DFT results

Compound & Case & Method & Remark & Result \\
\hline
isolated neutral Si–Os atom pair & collision treated classically, repulsive wall only, lowest state found, as a function of relative translational energy & scalar-relativistic LDA & not checked against measurements & momentum-transport cross section for collisions at 100 eV 3.81 Å²; momentum-transport cross section for collisions at 300 eV 2.40 Å²; momentum-transport cross section for collisions at 1000 eV 1.27 Å²; momentum-transport cross section for collisions at 3000 eV 0.647 Å² \\
an isolated pair of neutral Ga and In atoms & lowest electronic state found, classical scattering by the repulsive part of the potential, by centre-of-mass energy & scalar-relativistic ωB97M-V & not checked against measurements & momentum-transport cross section for collisions at 100 eV 4.48 Å²; momentum-transport cross section for collisions at 300 eV 2.89 Å²; momentum-transport cross section for collisions at 1000 eV 1.57 Å²; momentum-transport cross section for collisions at 3000 eV 0.830 Å² \\
isolated neutral Ni–Bi atom pair & collision treated classically, repulsive wall only, lowest state found, as a function of relative translational energy & scalar-relativistic MP2 & not checked against measurements; less sure, as one determinant describes the pair poorly; far from CCSD(T), as second order isn't enough & momentum-transport cross section for collisions at 100 eV 4.70 Å²; momentum-transport cross section for collisions at 300 eV 3.07 Å² \\
isolated neutral He–B atom pair & collision treated classically, repulsive wall only, lowest state found, as a function of relative translational energy & scalar-relativistic LDA & not checked against measurements & momentum-transport cross section for collisions at 100 eV 0.566 Å²; momentum-transport cross section for collisions at 300 eV 0.220 Å²; momentum-transport cross section for collisions at 1000 eV 0.0547 Å² \\
isolated neutral Cl–Re atom pair & collision treated classically, repulsive wall only, lowest state found, as a function of relative translational energy & scalar-relativistic ωB97M-V & not checked against measurements & momentum-transport cross section for collisions at 100 eV 4.11 Å²; momentum-transport cross section for collisions at 300 eV 2.58 Å²; momentum-transport cross section for collisions at 1000 eV 1.38 Å²; momentum-transport cross section for collisions at 3000 eV 0.712 Å² \\
isolated neutral Ca–Ge atom pair & collision treated classically, repulsive wall only, lowest state found, as a function of relative translational energy & scalar-relativistic CCSD(T) & not checked against measurements & momentum-transport cross section for collisions at 100 eV 3.83 Å²; momentum-transport cross section for collisions at 300 eV 2.23 Å²; momentum-transport cross section for collisions at 1000 eV 1.09 Å²; momentum-transport cross section for collisions at 3000 eV 0.545 Å² \\
isolated neutral O–La atom pair & collision treated classically, repulsive wall only, lowest state found, as a function of relative translational energy & scalar-relativistic Hartree-Fock & not checked against measurements & momentum-transport cross section for collisions at 100 eV 3.06 Å²; momentum-transport cross section for collisions at 300 eV 1.93 Å²; momentum-transport cross section for collisions at 1000 eV 0.941 Å² \\
an isolated pair of neutral Br and Cd atoms & lowest electronic state found, classical scattering by the repulsive part of the potential, by centre-of-mass energy & scalar-relativistic ωB97M-V & not checked against measurements & momentum-transport cross section for collisions at 100 eV 4.74 Å²; momentum-transport cross section for collisions at 300 eV 3.03 Å²; momentum-transport cross section for collisions at 1000 eV 1.71 Å²; momentum-transport cross section for collisions at 3000 eV 0.888 Å² \\
isolated neutral Cl–Fe atom pair & collision treated classically, repulsive wall only, lowest state found, as a function of relative translational energy & scalar-relativistic LDA & not checked against measurements & momentum-transport cross section for collisions at 100 eV 2.91 Å²; momentum-transport cross section for collisions at 300 eV 1.77 Å²; momentum-transport cross section for collisions at 1000 eV 0.921 Å²; momentum-transport cross section for collisions at 3000 eV 0.433 Å² \\
isolated neutral Ca–Pb atom pair & collision treated classically, repulsive wall only, lowest state found, as a function of relative translational energy & scalar-relativistic r2SCAN & not checked against measurements & momentum-transport cross section for collisions at 100 eV 5.04 Å²; momentum-transport cross section for collisions at 300 eV 3.03 Å²; momentum-transport cross section for collisions at 1000 eV 1.62 Å²; momentum-transport cross section for collisions at 3000 eV 0.840 Å² \\
an isolated pair of neutral Mg and Rh atoms & lowest electronic state found, classical scattering by the repulsive part of the potential, by centre-of-mass energy & scalar-relativistic PBE0 & not checked against measurements & momentum-transport cross section for collisions at 100 eV 3.50 Å²; momentum-transport cross section for collisions at 300 eV 2.10 Å²; momentum-transport cross section for collisions at 1000 eV 1.04 Å²; momentum-transport cross section for collisions at 3000 eV 0.494 Å² \\
isolated neutral Be–In atom pair & collision treated classically, repulsive wall only, lowest state found, as a function of relative translational energy & scalar-relativistic PBE0 & not checked against measurements & momentum-transport cross section for collisions at 100 eV 2.42 Å²; momentum-transport cross section for collisions at 300 eV 1.33 Å²; momentum-transport cross section for collisions at 1000 eV 0.579 Å²; momentum-transport cross section for collisions at 3000 eV 0.241 Å² \\